| Crystal | Symmetry | System | Method | Remark | Substitution energy E_sub [eV] |
|---|---|---|---|---|---|
| GaAl5As6 | Pmm2 | sulfur on the arsenic site (site 2 of 4), substitution level 1/12 | DFT (r2SCAN) | doubtful: it includes the strain energy of another functional's geometry | 0.50 |
| Ga2AlP2As | P3m1 | tellurium on the arsenic site, substitution level 1/4 | DFT (r2SCAN) | doubtful: it includes the strain energy of another functional's geometry | 1.50 |
| ordered In0.75Ga0.25Te | I-42m | aluminum on the gallium site, substitution level 1/4 | SevenNet-l3i5 (machine-learned potential) | - | -0.30 |
| ordered Ge0.875Sn0.125 | P3m1 | phosphorus on the tin site, substitution level 1/4 | MACE-MPA-0 (machine-learned potential) | - | -0.06 |
| GaAl2N3 | P63mc | tin on the gallium site, substitution level 1/8 | SCAN | doubtful: it includes the strain energy of another functional's geometry | 3.92 |
| ordered W0.75Mo0.25N | P-6m2 | oxygen on the nitrogen site (next to 6 W), substitution level 1/12 | DFT (PBE) | - | -0.34 |
| chalcopyrite CuGaSe2 | I-42d | Zn substituting for Ga, 1 in 8 | PBE+D3(BJ) | doubtful: it includes the strain energy of another functional's geometry | 0.26 |
| Ni4AuCuSn2 | R-3m | aluminum on the tin site, substitution level 1/8 | DFT (r2SCAN) | - | -0.94 |
| L12 YAl3 | - | lead on the aluminum site, substitution level 1/24 | DFT (PBE) | - | 0.85 |
| MoTaS2Se2 | P-6m2 | iodine on the sulfur site, substitution level 1/8 | r2SCAN+rVV10 | doubtful: it includes the strain energy of another functional's geometry | 0.49 |
| Na2Be2O3 | P21/c | Hg substituting for Na, 1 in 8 | DFT (r2SCAN) | - | 4.73 |
| ordered Sn0.5Si0.5C | P3m1 | germanium on the silicon site (site 1 of 3), substitution level 1/9 | MACE-MPA-0 (machine-learned potential) | - | 0.96 |
| ordered SrHf0.5Zr0.5O3 | I4/m | calcium on the strontium site, substitution level 1/6 | PET-OMat-S+D3(BJ) (machine-learned potential) | - | 0.30 |
| SnSi4C5 | P3m1 | B substituting for C (site 4 of 5), 1 in 15 | PBE+D3(BJ) | doubtful: it includes the strain energy of another functional's geometry | 1.54 |
| Ag3In | Cmmm | zinc on the silver site (site 2 of 2), biaxial ε_∥ = +0.5% on (110), doping level 1/24 | optB88-vdW | doubtful: it includes the strain energy of another functional's geometry | 0.07 |
| α-Si3N4 | P31c | oxygen on the nitrogen site (site 4 of 4), substitution level 1/16 | PBE+D3 | doubtful: it includes the strain energy of another functional's geometry | 1.55 |
| VTaNbC3 | P3m1 | titanium on the niobium site, substitution level 1/4 | DFT (r2SCAN) | doubtful: the cells may differ in a second way, such as a distortion that only some of them made, so their differences needn't come from the stated change | -1.07 |
| Hf2Au | I4/mmm | vanadium on the hafnium site, biaxial ε_∥ = -0.75% on (001), doping level 1/18 | AM05 | doubtful: it includes the strain energy of another functional's geometry | 1.27 |
| LiInTi2O6 | R3 | tin on the indium site, substitution level 1/4 | DFT (PBEsol) | - | 0.98 |
| GeSi5 | P2/m | arsenic on the germanium site, substitution level 1/4 | MACE-MPA-0 (machine-learned potential) | - | 0.08 |
| CdSc2S4 | I-4 | lead on the scandium site (site 2 of 2), substitution level 1/10 | MACE-MPA-0 (machine-learned potential) | - | 3.74 |
| ZrN | P63/mmc | boron on the nitrogen site, biaxial ε_∥ = +0.8% on (0001), doping level 1/18 | vdW-DF-C09 | doubtful: it includes the strain energy of another functional's geometry | 3.79 |
| ordered AlP0.25As0.5Sb0.25 | P-42m | selenium on the phosphorus site, substitution level 1/8 | DFT (PBE) | - | 0.40 |
| gamma-GaSe | R3m | chlorine on the selenium site (site 1 of 2), biaxial ε_∥ = -1% on (0001), doping level 1/14 | DFT (LDA) | doubtful: it includes the strain energy of another functional's geometry | 0.69 |